{"compound": "L10 HgPd", "method": "PBEsol", "remark": "doubtful: it includes the strain energy of another functional's geometry", "E_form [eV per atom]": -0.22, "observed": "formation enthalpy = -11.3 kcal/mol"}